Calculated properties

We ran PBEsol ΔSCF on HSE06 geometries on an Al atom (bonded to 3 O at 1.68 to 1.73 Å; 2.0 Å from the defect's centre; 4.6 Å into the amorphous Al2O3 from the interface at the Ga face (0001) of GaN) at an O vacancy (charge +2; 4.8 Å into the amorphous Al2O3 from the interface at the Ga face (0001) of GaN) in a stack of Al2O3-on-GaN heterostructure with (0001) substrate orientation (remark: atoms' shifts narrowly missed their lab check; one small model of the interface; the glass has partly ordered; includes a wider rearrangement of the stack; a final state kept from drawing electrons into an empty level; the frozen core made Al's shifts 12% off in test molecules) and found that its final-state component of the Al 2p CLS vs. the same atom in the defect-free cell is -0.04 eV. We ran PBEsol ΔSCF on HSE06 geometries on an Al atom (bonded to 4 O at 1.73 to 1.78 Å; 4.8 Å from the defect's centre; 0.9 Å into the amorphous Al2O3 from the interface) at interstitial H (charge -1; 0.5 Å into the amorphous Al2O3 from the interface) in a stack of non-crystalline Al2O3 layer over a non-crystalline SiO2 underlayer (remark: atoms' shifts narrowly missed their lab check; one small model of the interface; includes a wider rearrangement of the stack; the frozen core made Al's shifts 12% off in test molecules) and found that its final-state component of the Al 2p CLS vs. the same atom in the defect-free cell is -0.01 eV.